Calculated properties

We ran binary-encounter-Bethe (BEB) theory on G0W0 levels//ωB97X-D3(BJ) on gaseous AlCl(NH2)2 (name: diamidochloroaluminium) (remark: not checked against measurements) and found that its total EI cross section (10 eV) is 0.00565 Å², its total EI cross section (12 eV) is 0.417 Å², its total EI cross section (15 eV) is 1.88 Å², its total EI cross section (20 eV) is 4.60 Å², its total EI cross section (30 eV) is 8.31 Å² and its total EI cross section (50 eV) is 11.2 Å².
We ran binary-encounter-Bethe (BEB) theory on G0W0 levels//ωB97X-D3(BJ) on gaseous 4-FC6H4NH2 (name: 4-fluoroaniline) (remark: not checked against measurements) and found that its total EI cross section (10 eV) is 0.440 Å², its total EI cross section (12 eV) is 1.18 Å², its total EI cross section (15 eV) is 2.66 Å², its total EI cross section (20 eV) is 5.91 Å², its total EI cross section (30 eV) is 11.1 Å² and its total EI cross section (50 eV) is 15.7 Å².
We ran binary-encounter-Bethe (BEB) theory on G0W0 levels//ωB97X-D3(BJ) on gaseous Fe(C4H6)(CO)3 (name: (butadiene)tricarbonyliron) (remark: not checked against measurements) and found that its total EI cross section (10 eV) is 0.463 Å², its total EI cross section (12 eV) is 1.25 Å², its total EI cross section (15 eV) is 2.80 Å², its total EI cross section (20 eV) is 7.01 Å², its total EI cross section (30 eV) is 14.1 Å² and its total EI cross section (50 eV) is 20.7 Å².
We ran binary-encounter-Bethe (BEB) theory on G0W0 levels//ωB97X-D3(BJ) on gaseous POBr2 (name: dibromooxophosphorus) (remark: not checked against measurements) and found that its total EI cross section (10 eV) is 0.00991 Å², its total EI cross section (12 eV) is 0.298 Å², its total EI cross section (15 eV) is 1.96 Å², its total EI cross section (20 eV) is 4.98 Å², its total EI cross section (30 eV) is 8.95 Å² and its total EI cross section (50 eV) is 12.0 Å².